Ge(100)-(2×1) with one OH and one H coadsorbed on each dimer in a non-alternating arrangement along the row, Ru atom (in HO4Ru; bonded to 4 O) of reacted RuO4 (turned into HO4Ru (with H from the slab, on Ge)), coverage 0.78 per nm² by r2SCAN ΔSCF on r2SCAN+rVV10 geometries (remark: not checked against measurements; other products may be lower; less sure for a transition metal in a compound) → initial-state part of the Ru 3d5/2 shift (relative to Ru bonded to 4 O in gaseous RuO4) -6.05 eV
clean GaAs(110), Ru atom (bonded to 4 O, and to As of the surface) of intact adsorbed RuO4, coverage 0.74 per nm² by r2SCAN ΔSCF on r2SCAN+rVV10 geometries (remark: not checked against measurements; partly dissociated, with a bond stretched by over 18%; a bond of the surface opens; less sure for a transition metal in a compound) → initial-state part of the Ru 3d5/2 shift (relative to Ru bonded to 4 O in gaseous RuO4) -3.62 eV